ZrAl3 in I4/mmm, Al-site vacancy, Al on 4d in the ideal crystal, tetragonal D0_23 polymorph by PBEsol + dilute-defect thermodynamics (remark: not checked against measurements) → low-T effective defect formation energy, E_f^eff, for the on-stoichiometry crystal 2.11 eV
fluorinated monoclinic HfO2(-111), with 18.3 F per nm², ligand transfer F* + SOCl2 → Cl* + SOFCl, which hands Cl to a top Hf atom (originally bonded to 5 F and 3 O), 1.31 nm² cell by r2SCAN+rVV10 (remark: the starting site has a lower form; the surface is metastable, as it has a lower form) → zero-point correction to the adsorption energy before reaction 0.04 eV
the reaction CH3CCH3* → CH3CCH2* + H* on Si/Ti-terminated C54-TiSi2(131) (axes a < b < c) by RPBE//rev-vdW-DF2 → energy barrier for the surface reaction from the adsorbed initial state 0.48 eV
Ga2O3 in the amorphous state, Ga atom (neighbours O at 1.84, 1.85, 1.85 and 1.91 Å; nearest metal Ga at 2.91 Å; 6.9 Å from the defect) at an O vacancy holding one H (charge 0; as H on metal; the missing O was bonded to 3 Ga; nearest metals Ga at 1.8 Å, Ga at 1.8 Å, Ga at 1.9 Å, Ga at 3.1 Å and Ga at 3.7 Å) by r²SCAN (remark: not checked against measurements; a learned potential made the glass; this method's Ga and In couplings were 30 to 70% too small in two measured radicals; the isotropic part lacks core polarization; this form is never the stable one in HSE06) → isotropic component of the ⁶⁹Ga hyperfine coupling tensor 59.9 MHz, gallium-69 principal hyperfine value of least magnitude 57.0 MHz, intermediate-magnitude ⁶⁹Ga A-tensor principal component 57.2 MHz, largest-magnitude ⁶⁹Ga A-tensor principal component 65.6 MHz
S substituting for Co at the coincidence interface of Si-terminated CoSi2(111) with Ta-terminated WC-type TaN(0001), substituting for Co 1.8 Å from the interface plane, one solute atom per 0.86 nm², matched at 7:12 surface cells, rotated by 10.9°, TaN strained by -2.2% and -2.2% by r²SCAN (remark: not checked against measurements; an idealized interface, with no sites tried inside the TaN) → ΔE_seg from a substitutional site in bulk CoSi2 (negative = attractive) 0.52 eV
amorphous GeSe2 with one added Ru atom, cell average, taking the minimum-energy configuration from each cell by DD-PBE0 on r2SCAN geometries (remark: not checked against measurements; a learned potential made the glass; the guest binds to a flaw of the glass in some cells; charge or spin leaves the guest in some cells; inside a band) → ε(+3/+2) − Ev -0.37 eV
a-InGaZnO (In:Ga:Zn = 1:1:2), O atom (neighbours Ga at 1.86 Å (which has 4 O), Zn at 1.97 Å (4 O), In at 2.04 Å (5 O); 3.13 Å from the defect) at an O vacancy (charge 0; the missing O was bonded to 1 In and 2 Ga; nearest metals Ga at 1.5 Å, Ga at 1.6 Å, In at 2.3 Å, Zn at 3.1 Å and Ga at 3.4 Å) by r²SCAN (remark: not checked against measurements; a learned potential made the glass; with the core hole its sign may differ) → O 1s binding energy shift in the initial-state approximation, relative to the O mean in the pristine film 0.15 eV, initial-state O 1s core-level binding energy shift relative to the same atom in the defect-free structure 0.25 eV
Pt(111) with 0.9 F per nm² on its terrace, etch step *PtF5 + *F → PtF6(g) (the Pt is an adatom, and takes F from the terrace), 1.07 nm² cell by r2SCAN+rVV10 (remark: its electronic state is in doubt; other bonds change too) → zero-point correction to the activation barrier -0.02 eV